Computed values

Compound, Case, Functional, Remark, "log k (base 10, s⁻¹) referenced to the adsorbed state, T = 800 °C", "log k (base 10, s⁻¹) referenced to the adsorbed state, T = 1000 °C"
"hydrogen-passivated (2×1) reconstruction of the silicon (001) surface, outside the reaction site", "reaction GeH4(g) → GeH3* + H* (dissociative adsorption) at the two atoms of one dimer (bare Si and bare Si), 2.36 nm² surface cell", transition-state theory on HSE06-D3(BJ)//r²SCAN+rVV10 with a ωB97M-V cluster correction, r2SCAN+rVV10 missed its lab check on barriers, 10.2, 10.5